1. zinc blende AlP (space group F-43m), ε_biax = +1.2% in the (110) plane: SevenNet-l3i5+D3(BJ) (machine-learned potential) softest optical mode frequency at q = 0 (negative if unstable) 398.1 cm-1
2. trigonal Cu₂GaAlO₄ (space group P-3m1), uniaxially strained by +1% along [11-20]: PBEsol softest optical mode frequency at q = 0 (negative if unstable) 60.56 cm-1, average electronic part of the relative permittivity 5.764, zero-frequency electronic refractive index (directional average) 2.401
3. monoclinic SnZn₄SSe₄ (space group C2/m): PET-OMat-S (machine-learned potential) softest optical mode frequency at q = 0 (negative if unstable) -64.59 cm-1
4. trigonal Al₂NP (space group P3m1): PBE softest optical mode frequency at q = 0 (negative if unstable) 64.37 cm-1
5. wurtzite GaAs (space group P6₃mc), under an applied pressure of 1 GPa: GFN1-xTB (tight binding) softest optical mode frequency at q = 0 (negative if unstable) 45.13 cm-1
6. AgAsS2 (space group R-3m): PBE+D3(BJ) softest optical mode frequency at q = 0 (negative if unstable) 78.17 cm-1
7. CuPt-ordered InGaP₂, ε_biax = -1.2% in the (10-10) plane: PBE softest optical mode frequency at q = 0 (negative if unstable) 61.71 cm-1
8. GaInAsBi (space group P3m1), on the lattice of GaInAsSb: MACE-MPA-0 (machine-learned potential) softest optical mode frequency at q = 0 (negative if unstable) 31.43 cm-1
9. tetragonal GeSi₇ (space group P-4m2), ε_biax = -3% in the (001) plane: LDA softest optical mode frequency at q = 0 (negative if unstable) 92.99 cm-1
10. tetragonal TaRhCu₂ (space group P4/mmm): PBEsol softest optical mode frequency at q = 0 (negative if unstable) 127.0 cm-1
11. AgCuIn (space group P3m1): MACE-MPA-0 (machine-learned potential) softest optical mode frequency at q = 0 (negative if unstable) 47.96 cm-1
12. rhombohedral Zn₂SeTe (space group R3m): PBEsol softest optical mode frequency at q = 0 (negative if unstable) 45.75 cm-1
13. tetragonal Ce₂SnSiO₈ (space group I-4m2), +2% biaxial strain parallel to (110), zero out-of-plane strain: SevenNet-0 (machine-learned potential) softest optical mode frequency at q = 0 (negative if unstable) 51.35 cm-1
14. rutile TiO2 (space group P42/mnm), -3% biaxial strain in the (001) plane: Buckingham (force field) softest optical mode frequency at q = 0 (negative if unstable) 69.24 cm-1
15. hexagonal YGa₂ (space group P6/mmm), uniaxially strained by -3% along [0001]: r2SCAN (remark: doubtful: two programs disagree under PBEsol) softest optical mode frequency at q = 0 (negative if unstable) 27.56 cm-1
16. trigonal Te, ε_biax = +1.5% in the (0001) plane: PBE+D3(BJ) softest optical mode frequency at q = 0 (negative if unstable) 83.40 cm-1
17. 3R delafossite CuYO₂: PBEsol softest optical mode frequency at q = 0 (negative if unstable) 123.0 cm-1, average electronic part of the relative permittivity 5.027, zero-frequency electronic refractive index (directional average) 2.242, refractive index difference ne − no -0.137
18. double perovskite Ba2ScNbO6 (space group Fm-3m), +0.8% biaxial strain in the (001) plane: PBEsol softest optical mode frequency at q = 0 (negative if unstable) 81.03 cm-1, average electronic part of the relative permittivity 5.249, zero-frequency electronic refractive index (directional average) 2.291, refractive index difference ne − no 0.007
19. trigonal Zn₃SSe₂ (space group P3m1), uniaxially strained by +0.5% along [1-100]: PBEsol softest optical mode frequency at q = 0 (negative if unstable) 47.82 cm-1, average electronic part of the relative permittivity 6.982, zero-frequency electronic refractive index (directional average) 2.642
20. cubic ZnAlC (space group F-43m): r2SCAN+SOC softest optical mode frequency at q = 0 (negative if unstable) 178.1 cm-1
21. monoclinic HgZn₄S₃Se₂ (space group Cm): PET-MAD-S 1.6 (machine-learned potential) softest optical mode frequency at q = 0 (negative if unstable) 21.47 cm-1
22. trigonal GeSi₃ (space group P3m1): PET-MAD-S 1.6 (machine-learned potential) softest optical mode frequency at q = 0 (negative if unstable) 68.67 cm-1
23. corundum-type Rh₂O₃, ε_biax = +3% in the (0001) plane: PET-OMat-S (machine-learned potential) softest optical mode frequency at q = 0 (negative if unstable) 176.3 cm-1
24. orthorhombic HfSnS₄ (space group Imma): PET-OMAD-S (machine-learned potential) softest optical mode frequency at q = 0 (negative if unstable) 42.31 cm-1
25. delta-TiH₂, uniaxially strained by +2.4% along [111]: PBEsol softest optical mode frequency at q = 0 (negative if unstable) 1099 cm-1
26. cubic BiTe (space group Fm-3m), ε_biax = +0.5% in the (110) plane: PBE softest optical mode frequency at q = 0 (negative if unstable) 87.25 cm-1
27. AlB2-type MgB₂: MS2 softest optical mode frequency at q = 0 (negative if unstable) 344.9 cm-1
28. Ga3NP2 (space group P3m1): PBEsol softest optical mode frequency at q = 0 (negative if unstable) 69.74 cm-1
29. CsCl-type CoGa, uniaxially strained by -1.2% along [110]: PET-OMAD-S (machine-learned potential) softest optical mode frequency at q = 0 (negative if unstable) 233.2 cm-1
30. trigonal SrGaGeH (space group P3m1), +2% biaxial strain parallel to (10-10), zero out-of-plane strain: r2SCAN softest optical mode frequency at q = 0 (negative if unstable) 105.0 cm-1
31. wurtzite InAs (space group P6₃mc), uniaxially strained by -1% along [1-100]: GFN1-xTB (tight binding) softest optical mode frequency at q = 0 (negative if unstable) 12.29 cm-1
32. Cd2Zn3S3Se2 (space group R3m): WC softest optical mode frequency at q = 0 (negative if unstable) 24.13 cm-1